DFT results

1. tetragonal Hf-Ti-Ru compound HfTiRu₂(212) [P4/mmm]: r2SCAN meta-GGA vacuum work function 3.6 eV
2. Fe8Co2Ga [C2/m], (601) surface: r2SCAN meta-GGA vacuum work function 4.8 eV
3. rhombohedral Sb₃AsTe₃(112̄0) [R3m]: r2SCAN meta-GGA vacuum work function 4.7 eV
4. monoclinic yttrium iridium silicide Y₂Ir₂Si(100) [C2/c]: r2SCAN meta-GGA vacuum work function 3.3 eV
5. tetragonal Mn-Tl compound MnTl₃(111) [P4₂/mnm]: r2SCAN meta-GGA vacuum work function 3.7 eV
6. nickeline (NiAs), (101̄0) slab, no spin: r2SCAN meta-GGA vacuum work function 4.9 eV
7. CeRh2B2C [I4/mmm], (101) surface: r2SCAN meta-GGA vacuum work function 2.8 eV
8. tetragonal Mn-Fe-Al compound Mn₂Fe₅Al(113) [P4/mmm]: r2SCAN meta-GGA vacuum work function 4.5 eV
9. tetragonal yttrium iron silicide YFe₂Si₂(105) [I4/mmm]: r2SCAN meta-GGA vacuum work function 3.7 eV
10. rhombohedral Y-Co-Ru compound Y₂CoRu₃(0001) [R3̄m]: r2SCAN meta-GGA vacuum work function 2.7 eV
11. monoclinic Sc-Co compound Sc₅Co(101) [C2/m]: r2SCAN meta-GGA vacuum work function 3.3 eV
12. NdAu3In3 [Pmmn], (012) surface: r2SCAN meta-GGA vacuum work function 4.3 eV
13. tetragonal Ca-Ni-In compound CaNi₄In₆(100) [I4̄2m], no spin: r2SCAN meta-GGA vacuum work function 4.0 eV
14. cubic Y-Al compound YAl(111) [Pm3̄m]: r2SCAN meta-GGA vacuum work function 3.6 eV
15. orthorhombic hafnium tungsten oxide HfWO₄(010) [Cmmm]: r2SCAN meta-GGA vacuum work function 3.6 eV
16. orthorhombic cobalt aluminum silicide CoAlSi(212) [Pnma], no spin: r2SCAN meta-GGA vacuum work function 4.6 eV
17. monoclinic lanthanum titanium oxide LaTi₆O₁₂(101̄) [C2/m]: r2SCAN meta-GGA vacuum work function 2.9 eV
18. Fe7Al12 [P-1], (101) surface: r2SCAN meta-GGA vacuum work function 4.2 eV
19. orthorhombic Y-Pd compound Y₃Pd(031) [Pnma]: r2SCAN meta-GGA vacuum work function 3.3 eV
20. hexagonal titanium manganese silicide Ti₂Mn₃Si(213̄0) [P6₃/mmc]: r2SCAN meta-GGA vacuum work function 3.8 eV
21. C14 ZrFe₂(101̄0) [P6₃/mmc]: r2SCAN meta-GGA vacuum work function 3.7 eV
22. Nb5Si3 [P63/mcm], (11-22) surface: r2SCAN meta-GGA vacuum work function 4.1 eV
23. orthorhombic Co-Sn compound Co₂Sn(011) [Cmcm]: r2SCAN meta-GGA vacuum work function 4.5 eV
24. hexagonal manganese iron silicide Mn₃Fe₂Si₃(112̄2) [P6₃/mcm]: r2SCAN meta-GGA vacuum work function 4.3 eV